{"formula": "Sn7Si", "sg": "R3m", "case": "-0.75% biaxial strain in the (11-20) plane", "xc": "r2SCAN meta-GGA", "remark": "without LO-TO splitting", "maximum zone-center phonon frequency (no LO-TO splitting) [cm-1]": 328}
{"formula": "tetragonal Sr2Ba2As2O", "sg": "I4/mmm, #139", "xc": "r2SCAN0", "calculated band gap [eV]": 2.12}
{"formula": "tetragonal Re4Nb", "sg": "I4/mmm, #139", "xc": "MS-B86bl", "D(E) averaged from about 0.2 eV below to about 0.2 eV above E_F [states/eV per atom]": 0.869}
{"formula": "tetragonal SnZnCuAgTe4", "sg": "I-4, #82", "xc": "r2SCAN meta-GGA", "remark": "without LO-TO splitting", "maximum zone-center phonon frequency (no LO-TO splitting) [cm-1]": 187}